First-principles data

Formula & Symmetry & Method & E_f [eV per atom] & measured \\
\hline
marcasite-type FeP2 & Pnnm & PET-OMat-S (machine-learned potential) & -0.6 & formation enthalpy -42 kcal/mol (298 K) \\